[a learned potential, harmonic, on a structure that the potential relaxed and DFT didn't] Nb6Sn2B (P-62m), element: Sn: frequency of the softest zone-centre optic mode with a machine-learning interatomic potential (negative when imaginary) = 94 cm^-1, highest Γ-point phonon frequency without LO-TO splitting (machine-learning potential) = 578 cm^-1, minimum phonon frequency over cell-doubling q-points with a machine-learned interatomic potential (negative values denote imaginary frequencies) = 63 cm^-1, wavenumber of the largest imaginary mode from a machine-learned force field (written as negative, 0 if absent) = 0 cm^-1, highest phonon wavenumber calculated with a machine-learning force field = 601 cm^-1, MLIP-predicted mean phonon wavenumber = 211 cm^-1
[r2SCAN+rVV10] tetragonal NiGe₃P₄ (I4̄2m): average volume per atom = 18.7 Å³ per atom
[r²SCAN] tetragonal Mn₂BaSb₂ (I4/mmm): average volume per atom = 28.2 Å³ per atom
[r²SCAN] Mg7Ge4 (P-43m): square root of the Fermi-surface average of v_F² = 4.31 10⁵ m/s
[r²SCAN] tetragonal AuSrH (P4/nmm): E_f = -0.65 eV per atom
[r²SCAN] Cs2Tl2V2O7 (P-3m1): crystallographic density D_x = 5.56 g cm⁻³, ΔE vs. competing phases = -29 meV per atom, cohesive energy per atom = 4.88 eV per atom
[GGA-PBE] monoclinic Bi₂Au₂Sr (P2₁/m): net spin moment = 0.00 μ_B/atom
[r²SCAN] KBBr4 (Pnna): net spin moment = 0.00 μ_B/atom
[r²SCAN] cubic Pd₃MgH (Pm3̄m): crystallographic density D_x = 9.01 g cm⁻³, ΔE vs. competing phases = -24 meV per atom, cohesive energy per atom = 3.72 eV per atom, electronic density of states at the Fermi level N(E_F) = 0.65 per eV per atom
[r²SCAN] cubic TcNaSiO₆ (F4̄3m): electronic contribution to the dielectric constant = 9.13, lowest optical phonon frequency = -106 cm^-1, highest phonon frequency at Γ with the non-analytical term correction = 978 cm^-1
[r2SCAN+rVV10, averaged at 300 K] tetragonal CrLiS₂ (I4₁/amd): average hole effective mass = 0.90 mₑ
[r2SCAN+rVV10] cubic Sn₃Ba₄ (I4̄3d): net spin moment = 0.00 μ_B/atom
[phonons alone in r2SCAN, at 300 K] tetragonal BiAu₂AgMg₄ (P4/mmm): r2SCAN electron mean free path at 300 K = 10.0 nm
[r2SCAN+rVV10 with independent particles and HSE06's gap] Mg2P2Se6 (R-3): high-frequency dielectric constant ε_∞ in the independent-particle approximation = 6.36, reciprocal dispersive power = 12.4, polarization anisotropy of the absorption onset = 0.18 eV, theoretical maximum solar cell efficiency for a film 500 nm thick = 2.0 %, abs. coeff. (589 nm) = 0.00 per μm
[GGA-PBE] ReAgAl (P4/nmm): E_f = -0.15 eV per atom
[r²SCAN] hexagonal Al₃AgMg₃Si₂ (P6̄2m): crystallographic density D_x = 3.32 g cm⁻³, ΔE vs. competing phases = 23 meV per atom, cohesive energy per atom = 3.22 eV per atom, electronic density of states at the Fermi level N(E_F) = 0.27 per eV per atom